Simulation summary

| compound | space group | functional | result |
|---|---|---|---|
| CaYFe2O6 | No. 31 | r²SCAN+U | elastic tensor component C11 308 GPa; elastic tensor component C12 110 GPa; elastic tensor component C13 114 GPa; elastic tensor component C22 250 GPa; elastic tensor component C23 119 GPa; elastic tensor component C33 274 GPa |
| Th3AmO8 | No. 166 | HSE | calculated E_gap 2.22 eV |
| ReTe2Cl12 | P-1 | r²SCAN+rVV10 | mean combined spin moment of each Re atom and the polarization it induces 3 μB |
| Tl2GeCl2F4 | No. 12 | r²SCAN+rVV10 | electron occupation of the 6s subshell per thallium atom 1.9; VBM-referenced center of mass of the occupied Tl 6s partial DOS -2.50 eV; electron occupation of the 6p subshell per thallium atom 0.5; VBM-referenced center of mass of the occupied Tl 6p partial DOS -2.95 eV; electron occupation of the 4s subshell per germanium atom 0.7; VBM-referenced center of mass of the occupied Ge 4s partial DOS -8.18 eV |
| Ca2UHfN4 | No. 10 | r²SCAN | 3d-projected local density of states at the Fermi level per eV per calcium atom 0.24; 6d-projected local density of states at the Fermi level per eV per uranium atom 0.27; 5f-projected local density of states at the Fermi level per eV per uranium atom 0.85; 5d-projected local density of states at the Fermi level per eV per hafnium atom 0.34; 2p-projected local density of states at the Fermi level per eV per nitrogen atom 0.031 |
| Zr3O3N2 | No. 8 | r²SCAN shifted to the HSE06 gap | direct absorption edge (α = 1 μm⁻¹) 4.12 eV; calculated offset of the absorption onset above the band gap 0.24 eV; direct absorption edge (α = 10 μm⁻¹) 4.16 eV; linear absorption coefficient (direct transitions, 589 nm) 0.00 per μm; theoretical maximum power conversion efficiency of a 0.5 μm thick solar cell from direct absorption 0.0 % |
| Y2C | No. 164 | r²SCAN+rVV10 | interband part of Im ε(ω) at a photon energy of 0.5 eV 27; interband part of Im ε(ω) at a photon energy of 0.75 eV 19; interband part of Im ε(ω) at a photon energy of 1 eV 11; interband part of Im ε(ω) at a photon energy of 1.25 eV 11; interband part of Im ε(ω) at a photon energy of 1.5 eV 11; interband part of Im ε(ω) at a photon energy of 2 eV 6.5 |
| La2Ir3PdSn4 | No. 115 | r²SCAN | average QTAIM charge of La 1.64 e; average QTAIM charge of Ir -1.45 e; average QTAIM charge of Pd -0.65 e; average QTAIM charge of Sn 0.43 e |
| CaAu2Ge | Cmcm | r²SCAN | shortest Au–Ge bond length 2.59 Å; shortest Ca–Ge bond length 3.00 Å |
| WNiSi | No. 62 | r²SCAN | EFG V_zz (W) 11.1 ×10²¹ V/m²; W quadrupolar asymmetry parameter η_Q 0.08; EFG V_zz (Ni) 0.97 ×10²¹ V/m²; Ni quadrupolar asymmetry parameter η_Q 0.77; abs(C_Q) for Ni 3.81 MHz; highest Ni NQR frequency 2.08 MHz |
| Nb3W2Mo3 | No. 71 | r²SCAN | bulk modulus B_0 246 GPa |
| MgAu8Ga2 | No. 2 | r²SCAN | shortest Au–Ga bond length 2.58 Å; shortest Mg–Au bond length 2.81 Å |